Computed values

Ca2MgPd3Sb4 (P-4m2), Y substituting for Ca, 1 in 8 / r2SCAN / DOS near E_F (about ±0.4 eV): 0.330 states/eV per atom
SrCuBi (R3m), Ag substituting for Cu (Ag(Cu)) (7-fold site), sublattice concentration 1/8 / mBEEF / DOS near E_F (about ±0.4 eV): 0.172 states/eV per atom
MoFeGa (P-62m), vanadium substituting for Mo, sublattice concentration 1/9 / HSE06 / DOS near E_F (about ±0.4 eV): 0.316 states/eV per atom
Ni₇Au₂ (P-31m), Pt substituting for Ni (Pt(Ni)) (next to 6 Au and 6 Ni), sublattice concentration 1/21 / HSE06 / DOS near E_F (about ±0.4 eV): 0.309 states/eV per atom / spin polarisation in the vicinity of the Fermi level: -39.24 % / largest atomic spin magnetic moment: 1.054 μB
AgTeF₆ (Fm-3m), neutral vacant Ag site (Va(Ag)), 32-atom supercell / HSE06 / DOS near E_F (about ±0.4 eV): 0.189 states/eV per atom
Bi₃S₄ (R-3m) / v2-sregTM / DOS near E_F (about ±0.4 eV): 0.327 states/eV per atom
Y₄AsSe₃ (Pm-3m), neutral vacant As site (Va(As)), 32-atom supercell / HSE06 / DOS near E_F (about ±0.4 eV): 0.438 states/eV per atom
La₃SnO₂ (I4/mmm) / optPBE-vdW / DOS near E_F (about ±0.4 eV): 0.474 states/eV per atom
T′-La₂CuO₄, Se substituting for Cu (Se(Cu)), sublattice concentration 1/5 / HSE06 / DOS near E_F (about ±0.4 eV): 0.091 states/eV per atom
Y2TiPd9 (P4/mmm), neutral Pd-on-Y antisite, 24-atom cell / HSE06 / DOS near E_F (about ±0.4 eV): 0.317 states/eV per atom
Pt₃In₂ (P6₃/mmc), Y substituting for Pt (Y(Pt)), sublattice concentration 1/24 / vdW-DF2 / DOS near E_F (about ±0.4 eV): 0.282 states/eV per atom
SnSi₆C (P3m1), Sb substituting for Sn (Sb(Sn)), sublattice concentration 1/4 / GFN1-xTB (tight binding) / DOS near E_F (about ±0.4 eV): 0.294 states/eV per atom
Zr₃Ti₃NiSb₂ (P31m), vanadium substituting for Ti, sublattice concentration 1/9 / HSE06 / DOS near E_F (about ±0.4 eV): 0.571 states/eV per atom
TiNi₇ (P-6m2), neutral antisite Ti on the Ni sublattice (Ti(Ni)) (site 1 of 3), 24-atom supercell / r2SCAN / DOS near E_F (about ±0.4 eV): 0.981 states/eV per atom / spin polarisation in the vicinity of the Fermi level: -41.01 % / total spin magnetic moment of the cell: 4.622 μB / largest atomic spin magnetic moment: 0.775 μB
LaLuB₄C₄ (P4/m) / r2SCAN / DOS near E_F (about ±0.4 eV): 0.175 states/eV per atom / mixing energy relative to LuB₂C₂ and LaB₂C₂ in the P4/mbm structure: 33.77 meV per atom
Ti₃Ta₂Nb₂N₇ (Cm) / r2SCAN+D3(BJ)-ATM / DOS near E_F (about ±0.4 eV): 0.486 states/eV per atom